Simulation summary

formula & symmetry & case & functional & result \\
\hline
Sc2SiBSe & P-6m2 & spin-orbit: if heavy & r2SCAN & phonon-limited resistivity at 300 K along the best direction in r2SCAN, with any correction for spin-orbit coupling 13.81 μΩ cm; ratio of the highest to the lowest resistivity by direction in r2SCAN, with any correction for spin-orbit coupling 10.69; phonon-limited resistivity at 77 K by Ziman's formula 1.47 μΩ cm; rise of the phonon-limited resistivity with temperature at 300 K in r2SCAN, with any correction for spin-orbit coupling 0.435 % per K; Drude lifetime of the electrons at 300 K in r2SCAN, with any correction for spin-orbit coupling 15.5 fs; plasma energy in r2SCAN, with any correction for spin-orbit coupling 3.99 eV \\
InY3N & Pm-3m & - & r2SCAN & phonon-limited resistivity at 300 K along the best direction in r2SCAN, with any correction for spin-orbit coupling 24.85 μΩ cm \\
YBeSi & P63/mmc & spin-orbit: if heavy & r2SCAN & phonon-limited resistivity at 300 K along the best direction in r2SCAN, with any correction for spin-orbit coupling 15.10 μΩ cm; ratio of the highest to the lowest resistivity by direction in r2SCAN, with any correction for spin-orbit coupling 1.31; phonon-limited resistivity at 77 K by Ziman's formula in r2SCAN, with any correction for spin-orbit coupling 1.33 μΩ cm; rise of the phonon-limited resistivity with temperature at 300 K in r2SCAN, with any correction for spin-orbit coupling 0.425 % per K; Drude lifetime of the electrons at 300 K in r2SCAN, with any correction for spin-orbit coupling 14.6 fs; plasma energy in r2SCAN, with any correction for spin-orbit coupling 4.51 eV \\
L12 Cu3Pd & - & spin-orbit: if heavy & r2SCAN & phonon-limited resistivity at 300 K along the best direction in r2SCAN, with any correction for spin-orbit coupling 2.75 μΩ cm; ratio of the highest to the lowest resistivity by direction in r2SCAN, with any correction for spin-orbit coupling 1.00; phonon-limited resistivity at 77 K by Ziman's formula in r2SCAN, with any correction for spin-orbit coupling 0.41 μΩ cm; rise of the phonon-limited resistivity with temperature at 300 K in r2SCAN, with any correction for spin-orbit coupling 0.364 % per K; Drude lifetime of the electrons at 300 K in r2SCAN, with any correction for spin-orbit coupling 34.1 fs; plasma energy in r2SCAN, with any correction for spin-orbit coupling 7.21 eV \\
AlZn12La & Fm-3c & spin-orbit: if heavy & r2SCAN & phonon-limited resistivity at 300 K along the best direction in r2SCAN, with any correction for spin-orbit coupling 23.16 μΩ cm; ratio of the highest to the lowest resistivity by direction in r2SCAN, with any correction for spin-orbit coupling 1.00; phonon-limited resistivity at 77 K by Ziman's formula in r2SCAN, with any correction for spin-orbit coupling 4.21 μΩ cm; rise of the phonon-limited resistivity with temperature at 300 K in r2SCAN, with any correction for spin-orbit coupling 0.354 % per K; Drude lifetime of the electrons at 300 K in r2SCAN, with any correction for spin-orbit coupling 12.3 fs; plasma energy in r2SCAN, with any correction for spin-orbit coupling 4.15 eV \\
Nb2CAs MAX phase & P63/mmc & spin-orbit: if heavy & r2SCAN & phonon-limited resistivity at 300 K along the best direction in r2SCAN, with any correction for spin-orbit coupling 14.84 μΩ cm; ratio of the highest to the lowest resistivity by direction in r2SCAN, with any correction for spin-orbit coupling 1.37; phonon-limited resistivity at 77 K by Ziman's formula in r2SCAN, with any correction for spin-orbit coupling 1.84 μΩ cm; rise of the phonon-limited resistivity with temperature at 300 K in r2SCAN, with any correction for spin-orbit coupling 0.411 % per K; Drude lifetime of the electrons at 300 K in r2SCAN, with any correction for spin-orbit coupling 10.3 fs; plasma energy in r2SCAN, with any correction for spin-orbit coupling 5.13 eV \\
Ti2CSe & P63/mmc & spin-orbit: if heavy & r2SCAN & phonon-limited resistivity at 300 K along the best direction in r2SCAN, with any correction for spin-orbit coupling 20.48 μΩ cm; ratio of the highest to the lowest resistivity by direction in r2SCAN, with any correction for spin-orbit coupling 1.27; phonon-limited resistivity at 77 K by Ziman's formula in r2SCAN, with any correction for spin-orbit coupling 1.31 μΩ cm; rise of the phonon-limited resistivity with temperature at 300 K in r2SCAN, with any correction for spin-orbit coupling 0.461 % per K; Drude lifetime of the electrons at 300 K in r2SCAN, with any correction for spin-orbit coupling 30.3 fs; plasma energy in r2SCAN 2.70 eV \\
ScCo2Si2 & I4/mmm & spin-orbit: if heavy & r2SCAN & phonon-limited resistivity at 300 K along the best direction in r2SCAN, with any correction for spin-orbit coupling 9.02 μΩ cm; ratio of the highest to the lowest resistivity by direction in r2SCAN, with any correction for spin-orbit coupling 2.08; phonon-limited resistivity at 77 K by Ziman's formula in r2SCAN, with any correction for spin-orbit coupling 1.38 μΩ cm; rise of the phonon-limited resistivity with temperature at 300 K in r2SCAN, with any correction for spin-orbit coupling 0.402 % per K; Drude lifetime of the electrons at 300 K in r2SCAN, with any correction for spin-orbit coupling 20.6 fs; plasma energy in r2SCAN, with any correction for spin-orbit coupling 4.15 eV \\
Zn2Ag7Pd2Ru4Ge2Si & P4/mmm & spin-orbit: if heavy & r2SCAN & phonon-limited resistivity at 300 K along the best direction in r2SCAN, with any correction for spin-orbit coupling 6.14 μΩ cm; ratio of the highest to the lowest resistivity by direction in r2SCAN, with any correction for spin-orbit coupling 14.79; phonon-limited resistivity at 77 K by Ziman's formula in r2SCAN, with any correction for spin-orbit coupling 1.61 μΩ cm; rise of the phonon-limited resistivity with temperature at 300 K in r2SCAN, with any correction for spin-orbit coupling 0.355 % per K; Drude lifetime of the electrons at 300 K in r2SCAN, with any correction for spin-orbit coupling 17.7 fs; plasma energy in r2SCAN, with any correction for spin-orbit coupling 5.56 eV \\
AgPd2MgCa3 & Cmcm & spin-orbit: if heavy & r2SCAN & phonon-limited resistivity at 300 K along the best direction in r2SCAN, with any correction for spin-orbit coupling 11.82 μΩ cm; ratio of the highest to the lowest resistivity by direction in r2SCAN, with any correction for spin-orbit coupling 1.73; phonon-limited resistivity at 77 K by Ziman's formula in r2SCAN, with any correction for spin-orbit coupling 2.91 μΩ cm; rise of the phonon-limited resistivity with temperature at 300 K in r2SCAN, with any correction for spin-orbit coupling 0.352 % per K; Drude lifetime of the electrons at 300 K 19.9 fs; plasma energy in r2SCAN 3.99 eV \\
ZrSc2N3 & P-3m1 & spin-orbit: if heavy & r2SCAN & phonon-limited resistivity at 300 K along the best direction in r2SCAN, with any correction for spin-orbit coupling 14.95 μΩ cm; ratio of the highest to the lowest resistivity by direction in r2SCAN, with any correction for spin-orbit coupling 2.08; phonon-limited resistivity at 77 K by Ziman's formula in r2SCAN, with any correction for spin-orbit coupling 0.89 μΩ cm; rise of the phonon-limited resistivity with temperature at 300 K 0.482 % per K; Drude lifetime of the electrons at 300 K in r2SCAN, with any correction for spin-orbit coupling 11.2 fs; plasma energy in r2SCAN, with any correction for spin-orbit coupling 4.91 eV \\
Ti3Sc2YB12 & P6mm & - & r2SCAN & phonon-limited resistivity at 300 K along the best direction in r2SCAN, with any correction for spin-orbit coupling 10.03 μΩ cm \\
YLiB4 & Cmmm & spin-orbit: if heavy & r2SCAN & phonon-limited resistivity at 300 K along the best direction in r2SCAN, with any correction for spin-orbit coupling 19.38 μΩ cm; ratio of the highest to the lowest resistivity by direction in r2SCAN, with any correction for spin-orbit coupling 2.83; phonon-limited resistivity at 77 K by Ziman's formula in r2SCAN, with any correction for spin-orbit coupling 1.18 μΩ cm; rise of the phonon-limited resistivity with temperature at 300 K 0.573 % per K; Drude lifetime of the electrons at 300 K in r2SCAN, with any correction for spin-orbit coupling 9.3 fs; plasma energy in r2SCAN, with any correction for spin-orbit coupling 4.04 eV \\
Al2NiZr & Cmcm & spin-orbit: if heavy & r2SCAN & phonon-limited resistivity at 300 K along the best direction in r2SCAN, with any correction for spin-orbit coupling 26.08 μΩ cm; ratio of the highest to the lowest resistivity by direction in r2SCAN, with any correction for spin-orbit coupling 1.11; phonon-limited resistivity at 77 K by Ziman's formula 3.86 μΩ cm; rise of the phonon-limited resistivity with temperature at 300 K in r2SCAN, with any correction for spin-orbit coupling 0.374 % per K; Drude lifetime of the electrons at 300 K in r2SCAN, with any correction for spin-orbit coupling 14.9 fs; plasma energy in r2SCAN, with any correction for spin-orbit coupling 3.44 eV \\
Ti2CO & R-3m & spin-orbit: if heavy & r2SCAN & phonon-limited resistivity at 300 K along the best direction in r2SCAN, with any correction for spin-orbit coupling 11.82 μΩ cm; ratio of the highest to the lowest resistivity by direction in r2SCAN, with any correction for spin-orbit coupling 3.44; phonon-limited resistivity at 77 K by Ziman's formula in r2SCAN, with any correction for spin-orbit coupling 0.81 μΩ cm; rise of the phonon-limited resistivity with temperature at 300 K 0.455 % per K; Drude lifetime of the electrons at 300 K in r2SCAN, with any correction for spin-orbit coupling 9.6 fs; plasma energy in r2SCAN, with any correction for spin-orbit coupling 5.74 eV \\
Nb2N & Pnnm & spin-orbit: if heavy & r2SCAN & phonon-limited resistivity at 300 K along the best direction in r2SCAN, with any correction for spin-orbit coupling 17.10 μΩ cm; ratio of the highest to the lowest resistivity by direction in r2SCAN, with any correction for spin-orbit coupling 1.61; phonon-limited resistivity at 77 K by Ziman's formula in r2SCAN, with any correction for spin-orbit coupling 2.47 μΩ cm; rise of the phonon-limited resistivity with temperature at 300 K in r2SCAN, with any correction for spin-orbit coupling 0.401 % per K; Drude lifetime of the electrons at 300 K in r2SCAN, with any correction for spin-orbit coupling 8.2 fs; plasma energy in r2SCAN, with any correction for spin-orbit coupling 5.23 eV \\
AlTi2C MAX phase & P63/mmc & spin-orbit: if heavy & r2SCAN & phonon-limited resistivity at 300 K along the best direction in r2SCAN, with any correction for spin-orbit coupling 8.37 μΩ cm; ratio of the highest to the lowest resistivity by direction in r2SCAN, with any correction for spin-orbit coupling 3.95; phonon-limited resistivity at 77 K by Ziman's formula 0.66 μΩ cm; rise of the phonon-limited resistivity with temperature at 300 K in r2SCAN, with any correction for spin-orbit coupling 0.449 % per K; Drude lifetime of the electrons at 300 K in r2SCAN, with any correction for spin-orbit coupling 28.1 fs; plasma energy in r2SCAN, with any correction for spin-orbit coupling 3.95 eV \\